DFT results

With r2SCAN meta-GGA, we obtain for HfZrNiS4 (Cm) (+2% biaxial strain in the (001) plane, other dimensions held) an energy relative to the unstrained cell of 8.860 meV/atom and a mean in-plane stress, positive in tension of 3.527 GPa.
Calculations on ordered Mg₀.₅Zn₀.₅S (Pna2₁) (biaxially strained by +0.5% in the (001) plane) with GGA-PBEsol yield an energy relative to the unstrained cell of 0.374 meV/atom and a mean in-plane stress, positive in tension of 0.572 GPa.
Calculations on Al₂BP₂As (I4̄m2) (uniaxially strained by +2% along [100], zero transverse strain) with PET-OMat-S (machine-learned potential) yield an energy relative to the unstrained cell of 3.751 meV/atom and a uniaxial stress, positive in tension of 3.207 GPa.
With GGA-PBEsol, we obtain for NiAs-type SnCu (biaxially strained by +2% in the (0001) plane) (remark: doubtful) an energy relative to the unstrained cell of 8.161 meV/atom.
With r2SCAN+SOC, we obtain for MgLu₂GeO₆ (R3) (biaxially strained by +2.4% in the (0001) plane) an energy relative to the unstrained cell of 15.38 meV/atom and a mean in-plane stress, positive in tension of 9.057 GPa.
Calculations on francium lutetium silver bromide (Fr₂LuAgBr₆) (Fm3̄m) (+0.75% strain applied along the [110] axis) with GGA-PBEsol yield an energy relative to the unstrained cell of 0.149 meV/atom and a uniaxial stress, positive in tension of 0.189 GPa.
Calculations on B₃P₂Sb (P3m1) (+1.5% (0001) biaxial strain, out-of-plane dimension fixed) with r2SCAN meta-GGA yield an energy relative to the unstrained cell of 6.743 meV/atom and a mean in-plane stress, positive in tension of 5.194 GPa.
Calculations on AlIn₃P₃Sb (Pm) (-2.4% strain applied along the [100] axis) with r2SCAN meta-GGA yield an energy relative to the unstrained cell of 2.778 meV/atom and a uniaxial stress, positive in tension of -1.365 GPa.
Calculations on tungsten dinitride (Fd3̄m) (biaxially strained by +3.6% in the (001) plane) with MS1 yield an energy relative to the unstrained cell of 21.03 meV/atom and a mean in-plane stress, positive in tension of 3.759 GPa.
Calculations on aluminum monoxycarbide (R3̄m) (biaxially strained by +1% in the (112̄0) plane) with r2SCAN meta-GGA yield an energy relative to the unstrained cell of 2.685 meV/atom and a mean in-plane stress, positive in tension of 4.265 GPa.
With r2SCAN meta-GGA, we obtain for K₂MgH₃F (Immm) (biaxially strained by +2% in the (001) plane) an energy relative to the unstrained cell of 2.668 meV/atom and a mean in-plane stress, positive in tension of 1.322 GPa.
Calculations on yttrium tantalum arsenide (YTaAs) (I4/mmm) (biaxially strained by +2.25% in the (001) plane) with HSEsol yield an energy relative to the unstrained cell of 16.95 meV/atom and a mean in-plane stress, positive in tension of 5.829 GPa.
With MACE-MPA-0 (machine-learned potential), we obtain for strontium palladium hydride (SrPdH₆) (R3̄m) (-1.5% strain applied along the [0001] axis) an energy relative to the unstrained cell of 0.301 meV/atom and a uniaxial stress, positive in tension of -0.609 GPa.
With r2SCAN meta-GGA, we obtain for CdZnSeTe (Pmm2) (+3% (001) biaxial strain, out-of-plane dimension fixed) an energy relative to the unstrained cell of 15.42 meV/atom and a mean in-plane stress, positive in tension of 2.865 GPa.
With r2SCAN+rVV10, we obtain for B₄P₃N (Imm2) (biaxially strained by +3% in the (010) plane) an energy relative to the unstrained cell of 45.68 meV/atom and a mean in-plane stress, positive in tension of 15.41 GPa.
With r2SCAN meta-GGA, we obtain for calcite calcium carbonate (R3̄c) (biaxially strained by +0.75% in the (101̄0) plane) an energy relative to the unstrained cell of 0.320 meV/atom and a mean in-plane stress, positive in tension of 0.838 GPa.